cubic GaAs, arsenic–tin defect pair (As_Ga–Sn_Ga), charge 0, spin 1/2, about Cs symmetry, nucleus: As with 2 Ga at 2.45 Å and 1 Sn at 2.57 Å, 3.24 Å from the atom with the most spin / PBEsol on HSE06 geometries / quadrupole coupling eQVzz/h of ⁷⁵As: 86.6 MHz / net spin on the atom (in its Voronoi cell): 0.030 electrons